When ordered Mg0.5Zn0.5MoO4 (space group P2) (+0.75% shear strain between [010] and [001]) is calculated with GGA-PBEsol, the total energy per atom referenced to zero strain is 0.099 meV/atom and the τ is 0.400 GPa.

We ran PET-MAD-S 1.6 (machine-learned potential) on rock-salt GeC (space group Fm-3m) and found that its volume per atom is 10.2 Å^3/atom.

We ran HSE06+D3(BJ) on C6H9InF3NO (space group P2_1/c) and found that its calculated smallest valence-to-conduction band gap at the same k-point is 4.985 eV.

We ran HSE on MgAl10O16 (space group R3m) and found that its volume per atom is 9.3 Å^3/atom.